We ran PBEsol on HSE06 geometries on the Ta$_{Hf}$-C$_{O}$ associate in ordered Hf$_{0.5}$Zr$_{0.5}$O$_{2}$ [Pc] (polar orthorhombic phase, Hf and Zr in alternate (001) planes, charge 0, spin 1/2, on the O site with 2 Hf and 1 Zr at a mean 2.11 Å, about C1 symmetry, nucleus: O with 1 Hf at 2.13 Å, 2 Zr at 2.15 to 2.28 Å and 1 Ta at 2.21 Å, 2.73 Å from the atom with the most spin) (remark: this charge is never the stable one) and found that its isotropic part of the ¹⁷O hyperfine tensor is -18.5 MHz, its ¹⁷O anisotropic hfi parameter (A∥ − a)/2 is -6.52 MHz, its nuclear quadrupole coupling constant of ¹⁷O is -2.13 MHz and its site spin magnetisation (Voronoi-cell integration) is 0.047 electrons.
When the Ta$_{Hf}$-C$_{O}$ associate in HfO$_{2}$ [Pca2$_{1}$] (charge 0, spin 1/2, on the O site with 3 Hf at a mean 2.10 Å, about C1 symmetry, nucleus: O with 2 Hf at 2.05 to 2.16 Å and 1 Ta at 2.11 Å, 2.69 Å from the atom with the most spin) is calculated with HSE (remark: this charge is never the stable one; the electron may be partly the host's own), the isotropic part of the ¹⁷O hyperfine tensor is -9.53 MHz, the ¹⁷O anisotropic hfi parameter (A∥ − a)/2 is -6.37 MHz, the nuclear quadrupole coupling constant of ¹⁷O is 2.34 MHz, the electric field gradient asymmetry parameter is 0.69, the site spin magnetisation (Voronoi-cell integration) is 0.038 electrons and the PAW-sphere s spin population of the atom is 0.001 electrons.
We ran PBEsol on HSE06 geometries on Zn on Al's site next to Zn on Al's site in alpha-Al2O3 [R-3c] (charge 0, spin 1, about Ci symmetry, nucleus: O with 3 Al at 1.85 to 1.93 Å and 1 Zn at 2.10 Å, 2.51 Å from the atom with the most spin, mean of 2 alike) (remark: HSE06, which gave the structure, may spread the hole too far) and found that its isotropic part of the ¹⁷O hyperfine tensor is -5.96 MHz, its ¹⁷O anisotropic hfi parameter (A∥ − a)/2 is -5.93 MHz, its nuclear quadrupole coupling constant of ¹⁷O is 2.30 MHz and its site spin magnetisation (Voronoi-cell integration) is 0.098 electrons.
We ran HSE on the Ta$_{Zr}$-Ge$_{Zr}$ associate in monoclinic ZrO$_{2}$ [P2$_{1}$/c] (charge 0, spin 1/2, about C1 symmetry, nucleus: O with 1 Ta at 2.07 Å and 2 Zr at 2.12 to 2.20 Å, 2.61 Å from the atom with the most spin) (remark: this charge is never the stable one) and found that its isotropic part of the ¹⁷O hyperfine tensor is -49.7 MHz, its ¹⁷O anisotropic hfi parameter (A∥ − a)/2 is -7.35 MHz, its nuclear quadrupole coupling constant of ¹⁷O is -1.40 MHz, its electric field gradient asymmetry parameter is 0.20, its site spin magnetisation (Voronoi-cell integration) is 0.061 electrons and its PAW-sphere s spin population of the atom is 0.006 electrons.
When the Mg$_{Ga}$-Hf$_{Ga}$ associate in monoclinic Ga$_{2}$O$_{3}$ (charge +1, spin 1/2, on the Ga site with 6 O at a mean 2.00 Å and the Ga site with 6 O at a mean 2.00 Å, about C1 symmetry, nucleus: O with 2 Ga at 1.92 to 2.09 Å and 1 Mg at 2.12 Å, with the most spin) is calculated with HSE, the isotropic part of the ¹⁷O hyperfine tensor is -52.6 MHz, the ¹⁷O anisotropic hfi parameter (A∥ − a)/2 is -129 MHz, the nuclear quadrupole coupling constant of ¹⁷O is -14.0 MHz, the electric field gradient asymmetry parameter is 0.42, the site spin magnetisation (Voronoi-cell integration) is 0.874 electrons and the PAW-sphere s spin population of the atom is 0.013 electrons.
We ran DD-PBE0 on HSE06 geometries on the S$_{O}$-S$_{O}$ associate in B4 ZnO (charge +1, spin 1/2, about Cs symmetry, nucleus: O with 4 Zn at 1.93 to 1.99 Å, 3.36 Å from the atom with the most spin, mean of 4 alike) (remark: this charge is never the stable one) and found that its isotropic part of the ¹⁷O hyperfine tensor is -0.95 MHz, its ¹⁷O anisotropic hfi parameter (A∥ − a)/2 is -2.10 MHz, its nuclear quadrupole coupling constant of ¹⁷O is -0.65 MHz and its site spin magnetisation (Voronoi-cell integration) is 0.011 electrons.
When the H$_{i}$-Ti$_{Mg}$ associate in MgO [Fm$\bar{3}$m] (charge 0, spin 1/2, about Cs symmetry, nucleus: O with 5 Mg at 2.11 to 2.14 Å and 1 Ti at 2.15 Å, 2.15 Å from the atom with the most spin, mean of 2 alike) is calculated with DD-PBE0 on HSE06 geometries, the isotropic part of the ¹⁷O hyperfine tensor is 1.36 MHz, the ¹⁷O anisotropic hfi parameter (A∥ − a)/2 is -1.51 MHz, the nuclear quadrupole coupling constant of ¹⁷O is -0.61 MHz and the site spin magnetisation (Voronoi-cell integration) is 0.010 electrons.